Calculated properties

r2SCAN+rVV10 gives the reaction S-S + NH3 → S-NH2 + H-S of one molecule with one S-S bond in amorphous phase of GeS<sub>2</sub> (at one 2.05 Å bond picked for a low transition state and for a low product, with the attacked S bonded to 1 S and 1 Ge, and the leaving S to 1 S and 1 Ge at an angle of 104° to the bond, at the transition state) (remark: a learned potential made the glass; other bonds change too) an attacked-S Bader charge of -0.21 e, a Bader charge of the leaving sulfur of -0.03 e, a q<sub>Bader</sub>(N of the molecule) of -1.32 e and a partial charge (Bader) on the transferred H of 0.08 e.